DFT results

Within DFT-PBEsol, ordered In0.5Al0.5S (I4/mcm) is found to have a bulk modulus of 40 GPa.
ZrTaRu (I4mm) was studied in MACE-MPA-0 (machine-learned potential), where its bulk modulus equals 190 GPa.
Within MACE-MPA-0+D3(BJ) (machine-learned potential), PbInGaO4 (Imma) is found to have a bulk modulus of 110 GPa.
La3YLu4O12 (Pm) was studied in MACE-MPA-0 (machine-learned potential), where its bulk modulus equals 144 GPa.
Within PET-OMat-S (machine-learned potential), ScIn3C2S2 (R-3m) is found to have a bulk modulus of 103 GPa.
Sr2Bi2O2S3 (C2/m) was studied in MACE-MPA-0 (machine-learned potential), where its bulk modulus equals 36 GPa.
Within GFN1-xTB (tight binding), ordered In0.75Ga0.25N (I-42m) is found to have a bulk modulus of 82 GPa.
Within B3LYP, Mg4Zn4SeTe7 (Pmm2) is found to have a bulk modulus of 39 GPa.